First-principles data

Sr2ThS4 in Cmmm
functional: DFT (r2SCAN)
volume per atom: 31.3 Å³ per atom

BaSrGa4 in F-43m
functional: DFT (r2SCAN)
density: 5.851 g cm⁻³
avg. NN distance rNN: 3.099 angstrom
cell parameter a: 8.301 angstrom
mean bond length between the Ga site and its 6 nearest neighbours: 2.935 angstrom

Re2CoSn3 in Cmmm
functional: SevenNet-0 (machine-learned potential)
remark: without LO-TO splitting
highest phonon wavenumber at q = 0 (without LO–TO splitting): 204 cm^-1

Sr2Au3Ge in R-3m, +1.5% biaxial strain in the (0001) plane, other dimensions held
functional: HISS
density of states N(E) averaged over approximately EF ± 0.2 eV: 0.415 states/eV per atom
energy relative to the unstrained structure: 4.648 meV/atom
mean in-plane normal stress in the tension-positive convention: 2.083 GPa

WMoRuPt in Pmmm
functional: PET-MAD-S 1.6 (machine-learned potential)
lowest zone-center optical phonon frequency (negative if imaginary): 73.90 cm^-1

CdPbS2 in P4/mmm
functional: DFT-LDA
remark: doubtful: it includes the strain energy of another functional's geometry
PbS–CdS mixing energy (Fm-3m endmembers as reference): 75.36 meV/atom

PF3 in Ama2
functional: r2SCAN+D3(BJ)
lowest zone-center optical phonon frequency (negative if imaginary): 32.39 cm^-1

TiPt3S6Te2 in P3m1
functional: DFT (PBEsol)
net magnetization: 0.00 μ_B/atom

Mn2RhIn in F-43m, on the lattice of Mn2CoIn
functional: DFT (PBEsol)
lowest zone-center optical phonon frequency (negative if imaginary): 180.1 cm^-1

Zr5Co4Cu in P4/mmm
functional: DFT (PBEsol)
density of states N(E) averaged over approximately EF ± 0.2 eV: 1.107 states/eV per atom
G_Hill: 37.99 GPa
aggregate Young's modulus Y (VRH): 105.5 GPa
elastic stiffness constant C11: 211.1 GPa
elastic stiffness constant C12: 142.8 GPa
elastic stiffness constant C13: 124.0 GPa

TaPd2Al in P4/mmm, +2% biaxial strain in the (001) plane, other dimensions held
functional: hybrid DFT (HSE06)
calculated energy band gap: 0.00 eV

In2Al2NSb3 in P-4m2
functional: hybrid DFT (HSE06)
Debye temperature from elastic constants: 269.4 K

LiSrSb in P4/nmm
functional: GAM
hole conductivity effective mass (directional harmonic mean): 0.185 m0
G_Hill: 21.44 GPa
aggregate Young's modulus Y (VRH): 51.34 GPa
elastic stiffness constant C11: 62.47 GPa
elastic stiffness constant C12: 9.62 GPa

BaMnSi in P4/nmm
functional: r2SCAN+D3(BJ)
density of states N(E) averaged over approximately EF ± 0.2 eV: 0.708 states/eV per atom
spin polarisation in the vicinity of the Fermi level: -19.17 %
max. atomic spin moment ms: 3.776 μB

ZrGaInAl in Pmmm
functional: HSE12s
calculated energy band gap: 0.00 eV

Sc2AlN3 in P-3m1
functional: rev-vdW-DF2
calculated min. direct gap: 1.836 eV

ordered CdS0.25Se0.25Te0.5 in R3m, -0.5% biaxial strain in the (0001) plane
functional: hybrid DFT (HSE06)
lowest zone-center optical phonon frequency (negative if imaginary): 25.59 cm^-1

MnZn5 in Cmmm
functional: DFT (r2SCAN)
density: 7.595 g cm⁻³
avg. NN distance rNN: 2.651 angstrom
cell parameter a: 3.837 angstrom
b lattice parameter: 11.16 angstrom
lattice constant c: 3.897 angstrom
mean bond length between the Mn site and its 12 nearest neighbours: 2.703 angstrom

TlSbF6 in C2/m, +0.5% biaxial strain in the (001) plane
functional: DFT (PBEsol)
remark: without LO-TO splitting
highest phonon wavenumber at q = 0 (without LO–TO splitting): 611 cm^-1

Mn3Zn2Al in Cmmm
functional: hybrid DFT (HSE06)
net magnetization: 1.99 μ_B/atom

KNa2AuSe2 in Pnnm
functional: SevenNet-l3i5 (machine-learned potential)
formation energy per atom: -0.90 eV/atom

K3LuNb2O8 in P-3m1
functional: hybrid DFT (HSE06)
calculated energy band gap: 6.02 eV

TaW3Si8 in Pmmm
functional: DFT (PBEsol)
density of states N(E) averaged over approximately EF ± 0.4 eV: 0.212 states/eV per atom
G_Hill: 177.8 GPa
aggregate Young's modulus Y (VRH): 421.0 GPa
VRH Poisson's ratio: 0.184
longitudinal sound speed in the polycrystalline material: 6.864 km s⁻¹
vt (polycrystal): 4.273 km s⁻¹

BeHgZnTe3 in Imm2
functional: DFT (r2SCAN)
average electron effective mass: 0.11 m0

NbAu4 in I4/m, -2.4% uniaxial strain along [001]
functional: PET-OMat-S (machine-learned potential)
lowest zone-center optical phonon frequency (negative if imaginary): 68.49 cm^-1

Co6Zn3Si2Ge in Cmmm, -2% biaxial strain in the (001) plane
functional: HSE12
volume per atom: 10.7 Å³ per atom

ScGa2N3 in Imm2, on the lattice of ScIn2N3
functional: DFT (r2SCAN)
avg. NN distance rNN: 2.100 angstrom
mean bond length between the Ga site and its 4 nearest neighbours: 2.113 angstrom

Cu2CdIn2Se3S2 in Cm
functional: vdW-DF2
formation energy per atom: -0.54 eV/atom

K3Ta2SbO9 in P-3m1
functional: DFT (PBEsol)
formation energy per atom: -2.37 eV/atom

ordered Sc0.25In0.25Ga0.5N in P3m1, at 1.5 GPa
functional: DFT (r2SCAN)
ΔV/V0: -0.900 %

LaAl2Si2 in P-3m1
functional: PET-MAD-S 1.6 (machine-learned potential)
formation energy per atom: -0.47 eV/atom

ordered CdSn0.5Si0.5As2 in I-42m, +3.6% uniaxial strain along [100]
functional: MACE-MPA-0 (machine-learned potential)
lowest zone-center optical phonon frequency (negative if imaginary): 44.58 cm^-1